Calculated properties

| compound | symmetry | theory | lowest optical phonon at the zone centre (negative if imaginary) [cm⁻¹] |
|---|---|---|---|
| Co₈N | Fm3̄m | MACE-MPA-0 (machine-learned potential) | 104.0 |
| SrAuSbSe3 | P21/m | PET-OMAD-S (machine-learned potential) | 25.22 |
| CNTaW | P6̄m2 | DFT (PBEsol) | 105.9 |
| Au₂Sc₂Zn₃ | C2/m | DFT (PBEsol) | 59.03 |
| AsMgPSn | Cc | DFT (PBEsol) | 65.45 |
| Ag₂SnTe₃ | Cmc2₁ | DFT (PBEsol) | 19.75 |
| La2SnI2 | P-3m1 | PET-OMat-S+D3(BJ) (machine-learned potential) | 52.71 |
| Ca₄FeO₅ | I4/m | MACE-MPA-0 (machine-learned potential) | 97.51 |